| crystal | theory | energy at the step's foot relative to the terrace [eV] |
|---|---|---|
| a single Mn adatom at a B step (with a triangular microfacet) of Os(0001) | PBEsol | -0.589 |